DFT results

Formula & Symmetry & System & Theory & Remark & Surface energy [J m-2] & experiment \\
\hline
(001)-oriented orthorhombic hafnium titanium nitride Hf$_{2}$TiN$_{3}$ surface & Immm, orthorhombic & d$_{slab}$ = 18.7 Å & MACE-MPA-0 (machine-learned potential) & - & 2.46 & - \\
(001)-oriented monoclinic Ni-Cu-Al compound Ni$_{2}$Cu$_{2}$Al$_{3}$ surface & C2/m, monoclinic & d$_{slab}$ = 17.6 Å & PBE & - & 1.72 & - \\
(001)-oriented tetragonal Na-Y-Bi compound NaYBi surface & I4/mmm, tetragonal & d$_{slab}$ = 8.3 Å & PBEsol & - & 0.21 & - \\
(001)-oriented tetragonal Zr-Ag compound Zr$_{2}$Ag surface & I4/mmm, tetragonal & d$_{slab}$ = 11.9 Å & PBE & doubtful: it includes the strain energy of another functional's geometry & 2.25 & - \\
cubic BaF2 & Fm-3m & (111) surface, 3.6 Å film & WC & - & 0.41 & surface energy 0.28 J/m² (single crystal, (111) face, low temperature, cleavage) \\
(001)-oriented rutile manganese difluoride surface & P4$_{2}$/mnm, tetragonal & d$_{slab}$ = 8.3 Å & PBEsol+U & not the ground state & 0.88 & - \\
(100)-oriented orthorhombic palladium nickel germanide PdNiGe$_{2}$ surface & Pmn2$_{1}$, orthorhombic & d$_{slab}$ = 5.3 Å & PBEsol & - & 1.42 & - \\
(11$\bar{2}$0)-oriented hexagonal lanthanum gold tin arsenide La$_{2}$Au$_{2}$SnAs surface & P$\bar{6}$m2, hexagonal & d$_{slab}$ = 4.7 Å & PET-MAD-S 1.6 (machine-learned potential) & - & 0.94 & - \\
tetragonal SiSe$_{2}$ (silicon(IV) selenide) & I$\bar{4}$2d, tetragonal & (110)-oriented surface, d$_{slab}$ = 8.5 Å & PBE & - & 0.45 & - \\
HfPtSi & Pnma & (001) surface, 7.6 Å film & PBE & - & 2.28 & - \\
(11$\bar{2}$0)-oriented hexagonal nickel indium antimonide Ni$_{4}$InSb surface & P$\bar{6}$m2, hexagonal & d$_{slab}$ = 4.3 Å & LDA & doubtful: it includes the strain energy of another functional's geometry & 1.44 & - \\
orthorhombic AgCuS (copper silver sulfide) & Cmcm, orthorhombic & (010)-oriented surface, d$_{slab}$ = 13.5 Å & PBEsol & - & 0.42 & - \\
tetragonal CrS$_{2}$ (chromium disulfide) & I$\bar{4}$2d, tetragonal & (110)-oriented surface, d$_{slab}$ = 9.0 Å & vdW-DF-cx & doubtful: it includes the strain energy of another functional's geometry & 0.35 & - \\
(010)-oriented orthorhombic chromium iron telluride CrFeTe$_{2}$ surface & Imm2, orthorhombic & d$_{slab}$ = 5.7 Å & AM05 & doubtful: it includes the strain energy of another functional's geometry & 0.86 & - \\
(001)-oriented rock-salt yttrium mononitride surface & - & d$_{slab}$ = 7.3 Å & LAK & doubtful: it includes the strain energy of another functional's geometry & 1.07 & - \\
hexagonal WN (tungsten mononitride) & P6$_{3}$mc, hexagonal & (10$\bar{1}$0)-oriented surface, d$_{slab}$ = 10.0 Å & PET-MAD-S 1.6 (machine-learned potential) & - & 0.71 & - \\